KMgP in P4/nmm by G₀W₀@r²SCAN => smallest direct bandgap in single-shot GW (G₀W₀) with spin–orbit effects 3.08 eV, theoretical minimum direct gap minus fundamental gap from G0W0 with spin-orbit coupling 0.04 eV
alpha-TeO2 in P41212 by G₀W₀@r²SCAN (with r²SCAN's spin-orbit coupling added) => smallest direct bandgap in single-shot GW (G₀W₀) with spin–orbit effects 4.58 eV, theoretical minimum direct gap minus fundamental gap from G0W0 with spin-orbit coupling 0.09 eV
Ca7H12Cl2 in P-6 by G₀W₀@r²SCAN => smallest direct bandgap in single-shot GW (G₀W₀) with spin–orbit effects 6.32 eV, theoretical minimum direct gap minus fundamental gap from G0W0 with spin-orbit coupling 0.24 eV
LiScS2 in R-3m by G₀W₀@r²SCAN => smallest direct bandgap in single-shot GW (G₀W₀) with spin–orbit effects 4.24 eV, theoretical minimum direct gap minus fundamental gap from G0W0 with spin-orbit coupling 1.12 eV
Cs2InBiH2 in Imm2 by G₀W₀@r²SCAN (with r²SCAN's spin-orbit coupling added) => smallest direct bandgap in single-shot GW (G₀W₀) with spin–orbit effects 1.83 eV, theoretical minimum direct gap minus fundamental gap from G0W0 with spin-orbit coupling 0.02 eV
Tl3(BH4)Br2 in P3m1 by G₀W₀@r²SCAN (with r²SCAN's spin-orbit coupling added) => smallest direct bandgap in single-shot GW (G₀W₀) with spin–orbit effects 4.03 eV, theoretical minimum direct gap minus fundamental gap from G0W0 with spin-orbit coupling 0.05 eV
ordered GaI0.5Br0.5 in Amm2 by G₀W₀@r²SCAN (with r²SCAN's spin-orbit coupling added) => smallest direct bandgap in single-shot GW (G₀W₀) with spin–orbit effects 1.56 eV, theoretical minimum direct gap minus fundamental gap from G0W0 with spin-orbit coupling 0.00 eV
Cs2CdO2 in I4/mmm by G₀W₀@r²SCAN (with r²SCAN's spin-orbit coupling added) => smallest direct bandgap in single-shot GW (G₀W₀) with spin–orbit effects 3.84 eV, theoretical minimum direct gap minus fundamental gap from G0W0 with spin-orbit coupling 0.00 eV
CaPbTi2O6 in R3 by G₀W₀@r²SCAN (with r²SCAN's spin-orbit coupling added) => smallest direct bandgap in single-shot GW (G₀W₀) with spin–orbit effects 3.99 eV, theoretical minimum direct gap minus fundamental gap from G0W0 with spin-orbit coupling 0.14 eV
Sr2SnS4 in Ama2 by G₀W₀@r²SCAN (with r²SCAN's spin-orbit coupling added) => smallest direct bandgap in single-shot GW (G₀W₀) with spin–orbit effects 4.17 eV, theoretical minimum direct gap minus fundamental gap from G0W0 with spin-orbit coupling 0.00 eV
PtSnS in R3 by G₀W₀@r²SCAN (with r²SCAN's spin-orbit coupling added) => smallest direct bandgap in single-shot GW (G₀W₀) with spin–orbit effects 1.57 eV, theoretical minimum direct gap minus fundamental gap from G0W0 with spin-orbit coupling 0.32 eV
lead fluoroiodide (PbIF) in P4/nmm by G₀W₀@r²SCAN (with r²SCAN's spin-orbit coupling added) => smallest direct bandgap in single-shot GW (G₀W₀) with spin–orbit effects 3.04 eV, theoretical minimum direct gap minus fundamental gap from G0W0 with spin-orbit coupling 0.00 eV
Rb2BiF5 in P4mm by G₀W₀@r²SCAN (with r²SCAN's spin-orbit coupling added) => smallest direct bandgap in single-shot GW (G₀W₀) with spin–orbit effects 7.32 eV, theoretical minimum direct gap minus fundamental gap from G0W0 with spin-orbit coupling 0.13 eV
RbBr2Cl in Pnma by G₀W₀@r²SCAN (with r²SCAN's spin-orbit coupling added) => smallest direct bandgap in single-shot GW (G₀W₀) with spin–orbit effects 4.75 eV, theoretical minimum direct gap minus fundamental gap from G0W0 with spin-orbit coupling 0.06 eV
barium hydride iodide (BaHI) in P4/nmm by G₀W₀@r²SCAN (with r²SCAN's spin-orbit coupling added) => smallest direct bandgap in single-shot GW (G₀W₀) with spin–orbit effects 4.49 eV, theoretical minimum direct gap minus fundamental gap from G0W0 with spin-orbit coupling 0.00 eV
sodium iodate (NaIO3) in R3c by G₀W₀@r²SCAN (with r²SCAN's spin-orbit coupling added) => smallest direct bandgap in single-shot GW (G₀W₀) with spin–orbit effects 4.90 eV, theoretical minimum direct gap minus fundamental gap from G0W0 with spin-orbit coupling 0.00 eV
CsSnI2Cl in Pnma by G₀W₀@r²SCAN (with r²SCAN's spin-orbit coupling added) => smallest direct bandgap in single-shot GW (G₀W₀) with spin–orbit effects 3.85 eV, theoretical minimum direct gap minus fundamental gap from G0W0 with spin-orbit coupling 0.09 eV
RaSrNH in R-3m by G₀W₀@r²SCAN (with r²SCAN's spin-orbit coupling added) => smallest direct bandgap in single-shot GW (G₀W₀) with spin–orbit effects 2.69 eV, theoretical minimum direct gap minus fundamental gap from G0W0 with spin-orbit coupling 0.30 eV
antimony sulfochloride (SbSCl) in Pna21 by G₀W₀@r²SCAN (with r²SCAN's spin-orbit coupling added) => smallest direct bandgap in single-shot GW (G₀W₀) with spin–orbit effects 2.80 eV, theoretical minimum direct gap minus fundamental gap from G0W0 with spin-orbit coupling 0.17 eV
thallium fluoride (TlF) in Pbcm by G₀W₀@r²SCAN (with r²SCAN's spin-orbit coupling added) => smallest direct bandgap in single-shot GW (G₀W₀) with spin–orbit effects 4.66 eV, theoretical minimum direct gap minus fundamental gap from G0W0 with spin-orbit coupling 0.06 eV
α-PbF2 in Pnma by G₀W₀@r²SCAN (with r²SCAN's spin-orbit coupling added) => smallest direct bandgap in single-shot GW (G₀W₀) with spin–orbit effects 6.63 eV, theoretical minimum direct gap minus fundamental gap from G0W0 with spin-orbit coupling 0.31 eV
silicon nitride imide (Si2N3H) in Cmc21 by G₀W₀@r²SCAN (without spin-orbit coupling, for such light atoms) => smallest direct bandgap in single-shot GW (G₀W₀) with spin–orbit effects 7.61 eV, theoretical minimum direct gap minus fundamental gap from G0W0 with spin-orbit coupling 0.16 eV
Na4SrP2 in R-3m by G₀W₀@r²SCAN (with r²SCAN's spin-orbit coupling added) => smallest direct bandgap in single-shot GW (G₀W₀) with spin–orbit effects 1.99 eV, theoretical minimum direct gap minus fundamental gap from G0W0 with spin-orbit coupling 0.00 eV
NaSb3O4I2 in P1 by G₀W₀@r²SCAN (with r²SCAN's spin-orbit coupling added) => smallest direct bandgap in single-shot GW (G₀W₀) with spin–orbit effects 3.43 eV, theoretical minimum direct gap minus fundamental gap from G0W0 with spin-orbit coupling 0.26 eV